First-principles data

Q: What does DFT (PBEsol) give for rhombohedral In₅N₄P [No. 160] (uniaxial strain ∥ [0001]: -2.25%)?
A: The D(E) averaged from about 0.2 eV below to about 0.2 eV above E_F is 0.065 states/eV per atom, the strain energy per atom is 4.833 meV atom⁻¹ and the uniaxial stress (+ tensile, − compressive) is -3.891 GPa.

Q: What does DFT (PBEsol) give for tetragonal Hf₃TaRh₂ [No. 123] (remark: without LO-TO splitting)?
A: The highest-frequency Γ mode without LO–TO splitting is 187 cm⁻¹.

Task: estimate the DFT-LDA result for triclinic Li₂TaNbO₆ [No. 1] (remark: doubtful).
Answer: hole eff. mass (directional harmonic avg.) 1.607 m₀

Q: What does r2SCAN meta-GGA give for orthorhombic Mg₂TaN₃ [No. 36]?
A: The average volume per atom is 13.2 Å^3/atom.

Task: estimate the BEEF-vdW result for monoclinic La₂RuAg [No. 11].
Answer: D(E) averaged from about 0.4 eV below to about 0.4 eV above E_F 0.646 states/eV per atom

Task: estimate the vdW-DF3-opt2 result for orthorhombic La₂Ru₂SiGe [No. 74].
Answer: D(E) averaged from about 0.4 eV below to about 0.4 eV above E_F 0.706 states/eV per atom and energy of mixing ΔE_mix (reference states: LaRuGe and LaRuSi, both in space group P4/nmm) -0.287 meV atom⁻¹

Q: What does PET-OMAD-S (machine-learned potential) give for monoclinic AlGaAsSb [No. 9]?
A: The lowest zone-center optical phonon frequency (negative if imaginary) is 66.68 cm⁻¹.

Q: What does PET-OMat-S (machine-learned potential) give for rhombohedral InGa₄N₂As₃ [No. 160]?
A: The average volume per atom is 19.6 Å^3/atom.

Q: What does HSE06 hybrid DFT give for BaSrCoPdN [Imma]?
A: The calculated energy band gap is 0.00 eV.

Q: What does DFT (PBEsol) give for tetragonal Ti₄NbCo₅ [No. 123] (under 1.5 GPa)?
A: The total magnetic moment per atom is 0.18 μB/atom.

Q: What does r2SCAN meta-GGA give for cubic V₃Fe [No. 223]?
A: The D(E) averaged from about 0.2 eV below to about 0.2 eV above E_F is 0.760 states/eV per atom.

Q: What does DFT-LDA give for tetragonal Ca₂OPo [No. 129]?
A: The hole eff. mass (directional harmonic avg.) is 0.530 m₀, the Voigt–Reuss–Hill shear modulus is 28.17 GPa, the Young's modulus (Voigt–Reuss–Hill average) is 73.37 GPa, the c11 is 103.6 GPa and the c12 is 80.18 GPa.